Calculated properties

With HSE, we obtain for Ga6NSb2PAs2 (Pm) (remark: doubtful: it includes the strain energy of another functional's geometry) a ΔE_mix vs. Pm Ga₆NP₃As₂ and Pm Ga₆NSb₃As₂ of 32.15 meV atom⁻¹.